compound, system, method, remark, nuclear quadrupole coupling constant C_Q of ¹⁷O [MHz]
melt-quenched amorphous InGaZnO4 (quench rate 270 K/ps), "O atom (bonded to 1 In, 1 Ga and 1 Zn; 3.11 Å from the defect) at an O vacancy (charge +2; the missing O was bonded to 2 In and 1 Ga; nearest metals Ga at 2.1 Å, In at 2.4 Å, In at 2.8 Å, Ga at 3.5 Å and In at 3.8 Å)", LAK on r2SCAN geometries, such values missed their lab check; a learned potential made the glass; includes a lasting rearrangement of the glass, 3.99